DFT results

Crystal & Space group & Case & Functional & Remark & Result \\
\hline
a-Al$_{2}$O$_{3}$ on a-In$_{3}$GaZn$_{2}$O$_{8}$ & - & Al atom (bonded to 4 O at 1.73 to 1.77 Å; 0.5 Å into the amorphous In3GaZn2O8 from the interface) in a stack & HSE06 ΔSCF & atoms' shifts narrowly missed their lab check; one small model of the interface; the frozen core made Al's shifts 12% off in test molecules; includes this model's interface dipole & core-level Al 2p binding-energy shift (relative to the mean line inside the amorphous Al2O3) -0.94 eV \\
clean germanium (001) 2×1 surface under an equibiaxial in-plane strain of +1.5% & - & reaction BH3(g) → BH2* + H* (dissociative adsorption) at the two atoms of one dimer (bare Ge and bare Ge), 2.64 nm² simulation cell & RPBE//r2SCAN+rVV10 & not checked against measurements; other bonds change too & reaction energy (from the separated reactants to the product) -0.90 eV \\
H$_{3}$PO$_{4}$-facilitated reaction of water with Si(OH)$_{3}$-SiH$_{3}$ (a silicon cluster model) that breaks the Si–Si bond in aqueous solution & - & extra explicit waters: 3, etchant: 1 M, mechanism: associative & ωB97M-V/C-PCM//B3LYP-D4 & this method missed its lab check & Gibbs energy barrier at 25 °C (largest rise from the reactants or any minimum reached first) 104.3 kJ/mol; log10 of the Eyring rate per bond in s⁻¹ (25 °C, 1 mol/L of etchant) -5.5 \\
MoOCl$_{4}$ adsorbed on Mo(110) already carrying 10.7 Si adatoms per square nanometre & - & periodic surface cell of 1.12 square nanometres & RPBE//rev-vdW-DF2 & the same calculation in rev-vdW-DF2 missed its lab check on clean surfaces; the surface itself rearranges; an adsorbed state may be short-lived; it may split as it lands; a ligand has nearly left the adsorbed molecule & adsorption energy (negative if bound) -1.32 eV; change in adsorption energy from the clean surface (positive if weaker) 2.57 eV \\
a-HfO$_{2}$ with a surface OH coverage of 6.7 per nm² & - & reaction O-H* + HfCp(OMe)3 → O-Hf(C5H5)(OMe)2* + MeOH (HfCp(OMe)3 = (cyclopentadienyl)trimethoxohafnium), surface cell area 1.19 nm², p = 10 Pa & transition-state theory on ωB97M-V//r2SCAN+rVV10 & not checked against measurements; includes a surface proton's move; one patch of a glass that a learned potential made & Arrhenius activation energy of desorption of the gaseous product (250 °C) 0.49 eV; log10 of the rate constant of desorption of the gaseous product in s⁻¹ (250 °C) 12.2 \\
InGaZnO4 & P2/m & Tc on Ga's site, Ga and Zn ordered in rows, charge +3, spin 1/2, about Cs symmetry, nucleus: O with 1 Tc at 1.78 Å and 2 Zn at 2.12 Å, 1.78 Å from the atom with the most spin & r2SCAN on HSE06 geometries & - & quadrupole coupling eQVzz/h of ¹⁷O 5.87 MHz; net spin on the atom (in its Voronoi cell) 0.133 electrons \\
electron-impact ion-pair formation from gas-phase CrOF$_{4}$ giving O⁺ and CrF$_{4}$⁻ & - & - & ωB97M-V//ωB97X-D3(BJ) & not checked against measurements; far from the other functionals & thermochemical threshold energy at 0 K 11.38 eV \\
gas-phase reaction [AlH2F]2 → 2 AlH2F & - & - & ωB97M(2)//PBE0-D3(BJ) & not checked against measurements & dissociation enthalpy at 298 K 178.0 kJ/mol \\
the gas-phase dissociative ionization e⁻ + ZrCl(OMe) → Zr(OMe) + Cl⁺ + 2 e⁻ & - & - & CCSD(T)//ωB97X-D3(BJ) & not checked against measurements; a ground state's spin is unsure & thermochemical threshold energy at 0 K 17.89 eV \\
single Al atom on free-standing ML 1T-PtSe$_{2}$ with a top-bottom Se vacancy pair at the shortest possible separation & - & - & RPBE on r2SCAN+rVV10 geometries & not checked against measurements; leaving the opening costs more & barrier to pass through the sheet from where it lands 0.73 eV \\
Mo(CO)6 adsorbed on Si0.5Ge0.5(100)-(2×1), with one Cl on each dimer atom & - & coverage 0.82 per nm², intact & HSE06-D3//r2SCAN+rVV10 & not checked against measurements; one random arrangement of the alloy & adsorption energy (negative if bound) -0.48 eV \\
unsupported 12-cation-layer (011) slab cleaved from ferroelectric o-Hf$_{0.5}$Zr$_{0.5}$O$_{2}$ (Pca21) & - & 1 O²⁻ per 75 Å² in excess on the positive surface with an equal deficit on the negative surface, 1×2 cell, Hf and Zr occupying alternate planes, polar along c & r2SCAN+rVV10 & not checked against measurements & mean cation Bader charge in cation layer 1 (counted from the polarization's positive face) 2.59 e; mean cation Bader charge in cation layer 2 (counted from the polarization's positive face) 2.66 e; mean cation Bader charge in cation layer 3 (counted from the polarization's positive face) 2.67 e; mean cation Bader charge in cation layer 4 (counted from the polarization's positive face) 2.67 e; mean cation Bader charge in cation layer 5 (counted from the polarization's positive face) 2.67 e; mean cation Bader charge in cation layer 6 (counted from the polarization's positive face) 2.67 e \\
O_i defect in amorphous Ga-Zn oxide, cation ratio Ga:Zn = 5:1 & - & at a site where it rests at charge 0 as a peroxide ion, with O bonded to Ga at 1.94 Å, Ga at 2.27 Å, and O bonded to Ga at 1.92 Å, Zn at 2.25 Å, Ga at 2.32 Å & HSE06 (relaxed in HSE06) & a learned potential made the glass; not checked against measurements, and a related check on crystals missed; one site in one model & effective correlation energy U 0.03 eV \\
isolated Cu atom adsorbed at the B-type ledge of Au(111) (triangular microfacet geometry) & - & - & RPBE & the same calculation in r2SCAN+rVV10 missed its lab check on metal adatoms & adsorption energy at the step's foot, from the free atom (negative if bound) -2.611 eV \\
Ag & Fm-3m & Li on Ag's site at the intrinsic stacking fault on (111) & r2SCAN (VASP) & this method missed its lab check; no larger than its uncertainty & change in the fault energy per 1% of sites (estimated for a dilute random solution) -0.2 mJ/m² \\
*CH$_{3}$O → *CH$_{3}$ + *O on the Si/Ti-terminated Ti$_{5}$Si$_{3}$(0001) facet & - & - & harmonic transition-state theory on r2SCAN+rVV10//rev-vdW-DF2 & the same calculation in rev-vdW-DF2 missed its lab check on barriers; run without spin, with rev-vdW-DF2's change with spin added; the program warned about an electronic state & log10 of the forward rate constant in s⁻¹ (200 °C) 3.6; log10 of the forward rate constant in s⁻¹ (300 °C) 5.3; log10 of the forward rate constant in s⁻¹ (400 °C) 6.6 \\
O interstitial near the amorphous HfO$_{2}$/amorphous InGaZnO$_{4}$ interface & - & 0.5 Å into the amorphous HfO2 from interface 1, bonded to 1 Hf + 1 O + 1 Zn at charge 0, bonded to 1 Hf + 1 In + 1 Zn at charge -2 & r2SCAN & one site in one model; a metastable level in HSE06; includes a wider rearrangement of the stack; not converged with the cell's size; its depth differs with its charge; the same calculation in HSE06 missed its lab check & transition level above valence band of amorphous InGaZnO4 (-1/-2) 0.76 eV \\
wz-AlN:Sc (50 at.% of cations) with Sc in unbroken [0001] columns & - & relaxed lattice, Al$_{24}$Sc$_{24}$N$_{48}$ simulation cell & r2SCAN & - & static permittivity perpendicular to c (at fixed strain) 10.25; static permittivity along c (at fixed strain) 15.84 \\
sublimation 1/2 In2(C7H17N2O)2(Me)4(s) → InC9H23N2O(g) (C7H17N2O has SMILES CN(C)CC([O-])CN(C)C) & - & molecular crystal, space group P-1, 1 formula unit per primitive cell, an ordered model of a disordered crystal & rev-vdW-DF2 & this method missed its lab check on differences between like compounds & change in zero-point energy on sublimation -3.8 kJ/mol \\
bare (111) face of copper & - & tricarbonyl(2,3-dimethylbutadiene)ruthenium adsorbed on a full inhibitor layer of butylphosphonic acid (bound by BuPO3H2 → PC4H10O3* + ½ H2; 5.4 per nm²), surface cell area 1.48 nm², p = 10 Pa & transition-state theory on r2SCAN+rVV10 & not checked against measurements; with estimated vibrations & log10 of the equilibrium fractional coverage by the intact molecule, ignoring reactions (250 °C) -11.3 \\
a-Ga$_{2}$O$_{3}$ & - & O atom (bonded to 3 Ga; 3.56 Å from the defect) at interstitial H (charge +1; as a hydroxyl; nearest metals Ga at 2.4 Å, Ga at 2.5 Å, Ga at 2.6 Å, Ga at 2.6 Å and Ga at 2.7 Å) & r2SCAN & such values missed their lab check; a learned potential made the glass & quadrupole coupling C_Q of ¹⁷O 5.01 MHz; field-gradient asymmetry η 0.65 \\
RuSb & Pnma & r2SCAN structure, axes b < a < c & HSE06 & - & ballistic conductance per area (across the (111) plane) 0.617 ×10¹⁵ S/m² \\
amorphous oxide with a metal composition of In:Ga:Zn = 2:3:1 & - & O atom (neighbours Ga at 1.83 Å (which has 4 O), Ga at 1.84 Å (4 O), Zn at 2.35 Å (5 O), In at 2.37 Å (6 O)), non-defective cell, melt-quench realization 1 & HSE06 ΔSCF on r2SCAN geometries & not checked against measurements; a learned potential made the glass & core-level O 1s binding-energy shift (relative to its element's mean in the defect-free film) 0.21 eV \\
interstitial H near the interface of amorphous Al2O3 on amorphous InGa3Zn2O8 & - & 6.4 Å into the amorphous InGa3Zn2O8 from interface 1, bonded to 1 O at charge +1, bonded to 2 Zn at charge -1 & r2SCAN & one site in one model; one charge is only metastable; the glass itself may hold the carrier; the same calculation in HSE06 missed its lab check & transition level above valence band of amorphous InGa3Zn2O8 (+1/-1) 2.55 eV \\